{"compound": "bare Ru(0001)", "system": "Ru atom (bonded to 10 C) of intact adsorbed Ru(EtCp)2, coverage 0.99 per nm²", "method": "r2SCAN ΔSCF on r2SCAN+rVV10 geometries", "remark": "not checked against measurements; at best metastable, as a reacted form is lower; a charge-transfer final state, so the main line may lie higher; less sure for a transition metal in a compound", "core-level Ru 3d5/2 binding-energy shift (relative to Ru bonded to 10 C in gaseous Ru(EtCp)2, after adding the adsorbate-free surface's work function) [eV]": -0.01, "final-state (screening) part of the Ru 3d5/2 shift (relative to Ru bonded to 10 C in gaseous Ru(EtCp)2, after adding the adsorbate-free surface's work function) [eV]": -2.17}